Simulation summary

According to HSE06, the complex formed by a substitutional boron impurity at the carbon site and interstitial fluorine in 4H-SiC (4H polytype, charge +1, spin 1/2, on the quasi-cubic site of C, about Cs symmetry, nucleus: C with 4 Si at 1.84 to 1.91 Å, 2.92 Å from the atom with the most spin) has an A(¹³C) principal value (smallest in magnitude) of 14.0 MHz, an intermediate-magnitude principal value of the ¹³C hyperfine tensor of 15.1 MHz, a ¹³C hyperfine principal value A<sub>zz</sub> (largest in magnitude) of 47.8 MHz and a core-polarization contribution to the ¹³C isotropic hyperfine coupling constant of -12.0 MHz.